Simulation summary

## thermal IrSi ALD on Si-terminated IrSi(011) (cell with b < a < c) with Ir(Me-AMD)(CO)2 as precursor and SiH3CH3 as the subsequent co-reactant, doses: 10 Pa for 2 s then 100 Pa for 10 s, with 5 s purges, Me-amd: N,N'-dimethylacetamidinate
a mean-field microkinetic model on optB88-vdW//rev-vdW-DF2 (worse than guessing on published processes) results
remark: this model missed its lab check; growth from the precursor alone may be false; the precursor already loosens a ligand as it lands; the model has no sink for the precursor's carbon, so any that stays limits growth; unlimited, CVD-like growth from an endless supply of gas, off the film's composition, with solid C favoured; the amount may depend on the film's assumed reach
net Ir gain per ALD cycle at a substrate temperature of 300 °C: 420 atoms/nm²
net Si gain per ALD cycle at a substrate temperature of 300 °C: 72 atoms/nm²

## thermal atomic layer deposition of Ir on Ir(111) using IrCl(CO)3, NH3 and H2, pulsed in that order, doses: 10 Pa for 2 s then 100 Pa for 10 s then 100 Pa for 10 s, with 5 s purges
a mean-field microkinetic model on RPBE//rev-vdW-DF2 (worse than guessing on published processes) results
remark: this model missed its lab check; the model has no sink for the precursor's carbon, so any that stays limits growth; unlimited, CVD-like growth from an endless supply of gas
net Ir gain per ALD cycle at a substrate temperature of 300 °C: 19 atoms/nm²
net Ir gain per ALD cycle at a substrate temperature of 400 °C: 700 atoms/nm²